Formula  Case  Method  Remark  Principal ⁶⁹Ga hyperfine value (smallest in size) [MHz]  Principal ⁶⁹Ga hyperfine value (middle in size) [MHz]  Principal ⁶⁹Ga hyperfine value (largest in size) [MHz]
gallium nitride  mercury-on-gallium substitution (Hg_Ga), charge +1, spin 1, about Cs symmetry, nucleus: Ga with 4 N at 1.93 to 1.97 Å, 1.97 Å from the atom with the most spin  HSE  the isotropic part lacks core polarization  -37.5  -40.3  -40.6